Computed values

* aqueous-phase [AgCl(OH)]−, linear complex, total spin 0: ωB97M-V/SMD//B3LYP-D4 with no outer waters Wiberg index for the silver–chlorine bond 0.34, Wiberg index for the silver–hydroxide bond 0.29